Cs2BaCdHgS4 (Cm) / HSE06 (remark: doubtful: it includes the strain energy of another functional's geometry) / ΔE_mix vs. C2/m Cs2BaCd2S4 and C2/m Cs2BaHg2S4: -0.742 meV/atom
KBaHgSb (F-43m), neutral Ba vacancy, 32-atom cell / r2SCAN / average nearest-neighbor outward relaxation at the defect site: -0.603 Å / largest displacement of a host atom: 1.213 Å
(100) Ti7Rh surface (Immm), d_slab = 4.6 Å / r2SCAN / calculated energy gap: 0.0 eV
(311) Mn3Pt surface (Pm-3m), d_slab = 5.4 Å / HSEsol (remark: doubtful: the result may owe much to the strain of another method's geometry) / density of states within about 0.2 eV of the Fermi energy: 0.302 states/eV per atom / electron spin polarization in an energy window around E_F: -28.44 % / maximum atom-resolved spin moment: 4.326 Bohr magnetons
BSe (R3m) / MACE-MPA-0+D3(BJ) (machine-learned potential) (remark: doubtful: it relaxed to a cell whose proportions differ from the given one's by over 8%) / atomic volume: 18 Å^3/atom
(11-20) Zr4Sb2AsP surface (P-3m1), d_slab = 5.7 Å / SOGGA (remark: doubtful: it includes the strain energy of another functional's geometry) / surface energy: 1.7 J m⁻²
(10-11) trigonal Li2ZrF6 surface, d_slab = 12.6 Å / r2SCAN+rVV10 / calculated direct band gap: 7.042 eV
(100) Rb2RuCl4Br2 surface (I4/mmm), d_slab = 14.2 Å / r2SCAN (remark: doubtful: the run may have ended in a false, metastable or unconverged electronic or spin state) / electron affinity: 5.8 eV
MgZn3Se2Te2 (Cm) / r2SCAN+D3(BJ)-ATM / heat of formation: -0.8 eV per atom
Hf5Fe4Al (P4/mmm) / r2SCAN (remark: doubtful) / heat of formation: -0.2 eV per atom
Ta2NbVO10 (P-4m2) / r2SCAN / median optical excitation energy: 6.470 eV / ΔE_mix vs. P4/n TaVO5 and P4/n TaNbO5: 11.65 meV/atom
(101) Sc3Ru2Al surface (P4/mmm), d_slab = 6.1 Å / HISS / work function φ: 3.6 eV